Calculated properties

formula & space group & system & method & remark & result \\
\hline
initially bare diamond(100), with symmetric dimers (2×1), after adsorbing 19.8 F per nm² & - & reaction 1/2 F2(g) → F(surface), 1.01 nm² cell & RPBE//r2SCAN+rVV10 & r2SCAN+rVV10 missed its lab check on metals; a rebuilt layer, which a real surface needn't reach; r2SCAN+rVV10's magnetism here may be an artefact; this coverage is unstable against its neighbours, or a lower structure was missed & mean reaction energy (from zero up to this coverage) -2.60 eV; mean reaction energy (from 15.8 per nm² up to this coverage) -0.03 eV \\
rutile-type TiO2 with 2 substitutional B on the Ti sublattice and 1 vacancy on the O sublattice per 12-formula-unit cell & - & lowest-energy configuration found, relaxed to zero stress, space group P1, parent rutile axes with a ≤ b & DFT-PBEsol & the same calculation in PBEsol on the r2SCAN+rVV10 structure missed its lab check; the rutile cell is partly reconstructed; the rutile cell can't hold a distortion that may lower it & optical permittivity along a 6.12; optical permittivity along b 6.12; optical permittivity along c 6.75 \\
noncentrosymmetric orthorhombic Pca2₁ polymorph of HfO2 & - & (001) film, +1% epitaxial strain & HSE06 on r2SCAN+rVV10 geometries & not checked against measurements & theoretical band gap 6.14 eV \\
gaseous TaF5(AsH3) & - & name: (arsine)pentafluorotantalum & B2GP-PLYP-D3(BJ)//ωB97X-D3(BJ) & not checked against measurements & vertical ionization energy 11.72 eV; adiabatic ionization energy (the cation is in loosely held pieces) 9.71 eV; vertical electron affinity 0.04 eV; adiabatic electron affinity 0.77 eV; anion vertical detachment energy 1.55 eV \\
gas-phase reaction SiMe3(OEt) → SiMe2(OEt) + Me & - & - & a collision-limit estimate on r2SCAN-D4//PBE0-D3(BJ) & not checked against measurements & log10 of an upper bound on the high-pressure rate constant in s⁻¹ (200 °C) -20.8; log10 of an upper bound on the high-pressure rate constant in s⁻¹ (300 °C) -13.8; log10 of an upper bound on the high-pressure rate constant in s⁻¹ (400 °C) -9.0 \\
ordered Ga0.125Al0.875N & Cm & arsenic-for-gallium substitution (AsGa), ordered phase of the alloy & DFT-HSE06 & the host's gap may be too narrow & transition level above valence band (+2/0) 3.24 eV; transition level below conduction band (+2/0) 1.99 eV; transition level above valence band (0/-2) 4.53 eV; transition level below conduction band (0/-2) 0.70 eV \\
a C dangling bond (backed by three Si) near the interface of Al2O3 on 4H-SiC(0001) & - & 1.0 Å into the 4H-SiC from interface 2, the C face, (000-1), of 4H-SiC against Al2O3, Fermi level at the VBM of 4H-SiC, against H2 molecules & DFT-HSE06 & one site in one model; not checked against measurements & formation energy from the H-passivated site (charge +1) 2.20 eV; formation energy from the H-passivated site (charge 0) 2.01 eV; formation energy from the H-passivated site (charge -1) 3.40 eV \\
CH3CCH on Al-terminated Al3Ta(110) & - & - & detailed balance with unit sticking on r2SCAN+rVV10//rev-vdW-DF2 & the same calculation in rev-vdW-DF2 missed its lab check on binding energies & log10 of the desorption rate constant in s⁻¹ (200 °C) -0.7; log10 of the desorption rate constant in s⁻¹ (300 °C) 2.4; log10 of the desorption rate constant in s⁻¹ (400 °C) 4.6 \\
bare amorphous InGaZnO4 substrate & - & N atom (in C6H18N3Ti; bonded to 2 C and Ti, and to Zn of the surface; one of 2 alike) of reacted Ti(NMe2)4 (split into C6H18N3Ti (on O and Zn) and C2H6N (on Ga)), adsorbed at a surface density of 0.86 × 10¹⁴ per cm² & HSE06 ΔSCF on r2SCAN+rVV10 geometries & its lab check passed, but had no case like this; one small patch, and a learned potential made the glass; other products may be lower & core-level N 1s binding energy (from the vacuum level of the adsorbate-free surface, calibrated to one measured line) 404.85 eV \\
OSG network (SiCOH) of composition Si22C22O33H66 with as many CH3 groups as silicon atoms & - & one Ne atom, bottleneck of one cell, d(center–nearest atom) = 1.57 Å in the unperturbed host, guest–host d_min = 2.44 Å for Ne···H & rev-vdW-DF2 on r2SCAN+rVV10 geometries & not checked against measurements; the glass is a bond-switching model; what the saddle joins is unconfirmed; the barrier is only a lower bound for its path; one of the path's saddles is unconfirmed, so the barrier may be too low & barrier to permeation (highest point of the easiest path through the glass, relative to the free gas) 0.23 eV; barrier to diffusion (highest point of the easiest path through the glass, relative to the lowest site) 0.33 eV \\
reaction hfac* → CHC(CF3)O* + CF3CO* on Rh(211) & - & hfac: hexafluoroacetylacetonate & r2SCAN+rVV10//rev-vdW-DF2 & the same calculation in rev-vdW-DF2 missed its lab check; the slab's lower magnetic state isn't used & activation barrier from the adsorbed reactant 0.94 eV \\
gas-phase EI fragmentation pathway BH2 + e⁻ → BH + H⁺ + 2e⁻ & - & - & PBE0-D3(BJ)//ωB97X-D3(BJ) & not checked against measurements & thermochemical threshold energy at 0 K 17.36 eV \\